Simulation summary

Formula & System & Theory & Result \\
\hline
SiGe cluster model GeH(SiH$_3$)(OH)-SiH$_3$ in the intermediate state of its Ge–Si bond-breaking reaction with F⁻ in water & 3 further explicit waters, etchant at 1 mol/L, direct path with no adduct; at this point: with the bond broken and a new group on the center & ωB97M-V/SMD//B3LYP-D4 & intrinsic atomic orbital charge on the central Ge 1.04 e; intrinsic atomic orbital charge on the leaving Si -0.28 e; Ge-F Wiberg bond order (new bond) 0.56 \\
third intermediate in the aqueous cleavage of the Ge-Ge bond of GeHF2-GeH3 (a cluster model of germanium) by HF2⁻ & 3 further explicit waters, etchant at 1 mol/L, associative path; at this point: with the bond broken and a new group on the center & ωB97M-V/SMD//B3LYP-D4 & intrinsic atomic orbital charge on the central Ge 1.64 e; intrinsic atomic orbital charge on the leaving Ge -0.33 e \\
second intermediate in the aqueous cleavage of the Ge-Ge bond of GeH(OH)2-GeH3 (a cluster model of germanium) by OH⁻ & 3 further explicit waters, etchant at 1 mol/L, associative path; at this point: with the bond broken and a new group on the center & ωB97M-V/SMD//B3LYP-D4 & intrinsic atomic orbital charge on the central Ge 1.48 e; intrinsic atomic orbital charge on the leaving Ge -0.39 e \\
third transition state in the aqueous oxidation of the Ge-S bond of GeH2(OH)-SGeH3 (a cluster model of GeS2) by Br2 & 3 further explicit waters, etchant at 1 mol/L, multistep oxidation; at this point: H transfer & ωB97M-V/SMD//B3LYP-D4 & intrinsic atomic orbital charge on the central Ge 1.18 e; intrinsic atomic orbital charge on the leaving S -0.27 e \\